Calculated properties

BEEF-vdW run on Zr4PdPtSi4 (space group C2/m) finished: electronic DOS in a window of about ±0.4 eV centered on the Fermi energy = 0.597 states/eV per atom, mixing enthalpy with respect to Immm Zr2PtSi2 and Immm Zr2PdSi2 = -1.044 meV per atom
PET-OMat-S (machine-learned potential) run on rock-salt PbSe (space group No. 225), strained +1.8% in shear between [001] and [110] finished: lowest ω_opt(Γ) (< 0 if imaginary) = 17.25 cm⁻¹
r2SCAN run on Na2BeGeSe3S (space group No. 1), (001) plane strained biaxially by -0.75% finished: cell parameter a = 6.269 Å, b = 6.254 Å, unit-cell parameter c = 6.436 Å, density = 3.575 g/cc, mean nearest-neighbor separation = 2.334 Å, smallest first-neighbour distance of sodium = 2.749 Å
TASK run on LuScAs2O8 (space group I-4m2) finished: calculated bandgap = 5.6 eV
HISS+SOC run on Zr2AuAg (space group No. 47) (remark: doubtful: it relaxed to a cell whose proportions differ from the given one's by over 8%) finished: calculated bandgap = 0.0 eV
PET-MAD-S 1.6 (machine-learned potential) run on BaSnF6 (space group No. 225), (001) plane strained biaxially by -0.8% finished: energy relative to the unstrained structure = 1.026 meV per atom, mean in-plane normal stress in the tension-positive convention = -0.891 GPa
AM05 run on AuAg2In (space group No. 139) finished: cell volume per atom = 18 Å^3/atom
HSE06 run on In2B3As2Sb3 (space group No. 160) finished: calculated bandgap = 0.0 eV